Simulation summary

Calculations on a substitutional yttrium impurity at the hafnium site in ferroelectric orthorhombic HfO2 (spin-1 center in the +1 charge state, symmetry close to C1) with PBEsol on HSE06 geometries (remark: a lower, rearranged state exists; the defect's images may have set the spin's place; the electron may be partly the host's own) yield a net spin on all the Hf atoms of -0.06 electrons, a net spin on all the O atoms of 2.06 electrons and a net spin on all the Y atoms of 0.00 electrons.